Simulation summary

- B2 AuLi: PBE+D3(BJ) elastic constant C44 47.85 GPa, Poisson's ratio (Hill average) 0.401
- monoclinic HfO2 [P2_1/c], +1.5% biaxial strain parallel to (100): HSE06@PBE computed band gap 5.8 eV; vs experiment: unstrained HfO2 (monoclinic, P21/c): band gap = 5.8 eV
- Mn2SnS4 [Cmmm], +1.2% biaxial strain in the (001) plane: PBEsol (remark: doubtful) density of states within about 0.2 eV of the Fermi level 0.087 states/eV per atom
- LiYAgP2 [Pmmm], +1% uniaxial strain along [010]: optB88-vdW computed band gap 0.0 eV
- HfZrGa [Ima2]: PET-OMAD-S (machine-learned potential) (remark: without LO-TO splitting) highest zone-center phonon 234 cm⁻¹
- O6Pb2TaTi [P4/mmm], under uniaxial strain of +0.8% in the [110] direction: MACE-MPA-0 (machine-learned potential) energy relative to the unstrained cell 0.492 meV/atom, uniaxial stress, positive in tension 1.484 GPa
- ordered CsSn0.5Ge0.5Br3 [P4/m], +2.4% biaxial strain parallel to (100): PBEsol (remark: doubtful: the gap is so narrow that the bands may be inverted) hole mass (harmonic mean over directions) 0.049 m_e
- InGaAlN3 [Cm], -1.2% biaxial strain in the (010) plane: PBE longest distance from Al to its first shell of neighbours 1.959 Å, strain normal to the (010) plane 0.856 %